Computed values

formula	space group	functional	result
S2 Se1 Te2 Zn5	No. 8	DFT-r2SCAN	average distance d$_{avg}$ from Zn to the 4 nearest atoms 2.488 Å
Cd1 Mg2 S1 Te4 Zn2	No. 8	DFT-HSE06	average distance d$_{avg}$ from Zn to the 4 nearest atoms 2.631 Å; average distance d$_{avg}$ from Mg to the 4 nearest atoms 2.739 Å
ordered ZnS$_{0.5}$Se$_{0.5}$	No. 8	DFT-HSE06	average distance d$_{avg}$ from Zn to the 4 nearest atoms 2.410 Å
ordered ZnS$_{0.6}$Te$_{0.4}$	No. 5	DFT-r2SCAN	average distance d$_{avg}$ from Zn to the 4 nearest atoms 2.464 Å
Mg1 O6 Sn3 Zn2	No. 42	DFT-r2SCAN	average distance d$_{avg}$ from Zn to the 4 nearest atoms 2.080 Å
MgZn5S5Se	Cm	DFT-r2SCAN	average distance d$_{avg}$ from Zn to the 4 nearest atoms 2.359 Å
Mg5 S1 Se2 Te3 Zn1	No. 6	DFT-r2SCAN	average distance d$_{avg}$ from Zn to the 4 nearest atoms 2.531 Å; average distance d$_{avg}$ from Mg to the 4 nearest atoms 2.673 Å
Cd2 S1 Se2 Te1 Zn2	No. 38	DFT-r2SCAN	average distance d$_{avg}$ from Zn to the 4 nearest atoms 2.500 Å